crystal & space group & functional & mean density of states in a window of roughly ±0.4 eV centred on E_F [states/eV per atom] \\
\hline
Ni₇AuAl₄ & Pm, No. 6 & r²SCAN & 0.531 \\